According to r2SCAN+rVV10, C36H30N4 in P-1 has an electron density of states mass of 8.1 m_e, an effective density of conduction states at 300 K of 5.8e+20 per cm³, a distance to the next conduction band of 1.93 eV, a hole mass of 24 m_e, a hole density of states mass of 13 m_e and an effective density of valence states at 300 K of 1.2e+21 per cm³.
According to DFT-r2SCAN, RbYbP$_4$O$_{12}$ in P2$_1$/c, No. 14 has an electron density of states mass of 22 m_e, an effective density of conduction states at 300 K of 2.6e+21 per cm³, a distance to the next conduction band of its spin of 0.00 eV, a hole density of states mass of 12 m_e, an effective density of valence states at 300 K of 1.1e+21 per cm³ and a distance to the next valence band of its spin of 0.00 eV.
At the DFT-r2SCAN level, LaIrF$_6$ in Fm$\bar{3}$m, No. 225 shows a nearest neighbours (Ir–F) of 2.00 Å and a nearest neighbours (La–F) of 2.32 Å.
According to DFT-r2SCAN, Mn$_2$InCr$_3$Se$_8$ in R$\bar{3}$m, No. 166 has a volume of 22.6 Å³/atom.